First-principles data

Compound  Space group  Case  Functional  Energy relative to the unstrained cell [meV/atom]  Uniaxial stress, positive in tension [GPa]
ordered Na0.8Li0.2Br  No. 139  uniaxially strained by +1% along [001]  PBE  0.270  0.323